Calculated properties

crystal; space group; functional; result
ordered Hf0.75Zr0.25S2; #6; r2SCAN+D3(BJ); "mean distance from Hf to its 6 nearest neighbours 2.542 Å; mean distance from Zr to its 6 nearest neighbours 2.559 Å"
Y4HfZrP6; Cmmm; r2SCAN; mean distance from Hf to its 6 nearest neighbours 2.725 Å
HfTi2S3Se2Te; #8; r2SCAN+D3(BJ); "mean distance from Hf to its 6 nearest neighbours 2.545 Å; mean distance from Ti to its 6 nearest neighbours 2.570 Å"
Hf4SSe5Te2; Pm; r2SCAN+rVV10; mean distance from Hf to its 6 nearest neighbours 2.725 Å